{"compound": "the reaction SiN(C(CH3)(NCH3))(CH3)* → Me-amd* + Si* on Si-terminated IrSi(011) (axes b < a < c)", "system": "Me-amd: N,N'-dimethylacetamidinate", "method": "r2SCAN+rVV10//rev-vdW-DF2", "remark": "the same calculation in rev-vdW-DF2 missed its lab check", "forward activation barrier from the adsorbed reactant [eV]": 1.13}
{"compound": "CH3OH(a) → CH3(a) + OH(a) on the tungsten (110) surface", "method": "optB88-vdW//rev-vdW-DF2", "remark": "the same calculation in rev-vdW-DF2 missed its lab check; a structure isn't fully relaxed", "forward activation barrier from the adsorbed reactant [eV]": 1.00, "TS energy vs. gas-phase reactant [eV]": 0.08}
{"compound": "dissociation of Ru(acac)3* into Ru(acac)2* and acac* on Ru(0001) with 7.5 preadsorbed H atoms per nm²", "system": "1.59 nm² cell, acac: acetylacetonate", "method": "r2SCAN+rVV10//rev-vdW-DF2", "remark": "the same calculation in rev-vdW-DF2 missed its lab check on clean surfaces' barriers; DFT didn't follow the whole path", "forward activation barrier from the adsorbed reactant [eV]": 0.30}
{"compound": "the reaction CHCF2* → CCF2* + H* on Ir(111)", "method": "optB88-vdW//rev-vdW-DF2", "remark": "the same calculation in rev-vdW-DF2 missed its lab check", "forward activation barrier from the adsorbed reactant [eV]": 0.53}